Calculated properties

Compound & System & Functional & Remark & Result \\
\hline
AlN (0001) face covered with adsorbed hydrogen & reaction GaCH3(g) + H* → GaH(CH3)* (insertion in a surface bond) at a surface Al atom, θ_H = 0.75 ML, cell area 1.00 nm² & r2SCAN+rVV10 & not checked against measurements; other bonds change too & overall reaction energy, from the separated reactants to the product -2.88 eV \\
elementary step CHCHC* + * → CHC* + CH* on Ir(111) & - & r2SCAN+rVV10//rev-vdW-DF2 & not checked against measurements & ΔE of reaction with adsorbates at infinite separation -0.08 eV \\
bare W(110) & reaction [S]* + Hf(NO3)4 → NO3* + [S]Hf(NO3)3* at a full inhibitor layer of butanethiol (bound by BuSH → C4H9* + S* + ½ H2; 2.7 per nm²), less one molecule per cell,, 1.48 nm² cell & rev-vdW-DF2//r2SCAN+rVV10 & not checked against measurements; other bonds change too & reaction energy with the products still adsorbed, referenced to the separated reactants -10.96 eV; reaction energy from the separated reactants to the separated products -3.55 eV \\
stepped 4H-SiC(000-1) surface with bilayer steps, H-terminated except at the reaction site & reaction CH3* + H* → CH2* + H2(g) (elimination from an adsorbed fragment; the group's H leaves with the other site's H, and its C atom bonds to that site) at an atom of a step's edge and a top atom bonded to it (Si-CH3 and C-H), surface cell area 2.62 nm² & r2SCAN+rVV10 & not checked against measurements & overall reaction energy, products separated 3.30 eV; reaction energy to the adsorbed products, before desorption 3.23 eV; desorption energy of the volatile product 0.06 eV \\